| compound | symmetry | system | functional | remark | result |
|---|---|---|---|---|---|
| Ba$_{2}$HgFeS$_{4}$ | P4/mmm | under biaxial strain of +1% in the (110) plane, other dimensions fixed | HSEsol | - | net spin moment 0.46 μB/atom |
| Sc$_{3}$GaO$_{6}$ | R3 | - | PBE | - | ΔE$_{f}$ -3.07 eV per atom |
| FePd3 | P4/mmm | on the lattice of FeCo3 | PBEsol | doubtful | electronic DOS in a window of about ±0.2 eV centered on the Fermi energy 0.969 states/eV per atom |
| RuIrGeSi | P4mm | - | PBE | doubtful: it includes the strain energy of another functional's geometry | ΔE$_{f}$ -0.28 eV per atom |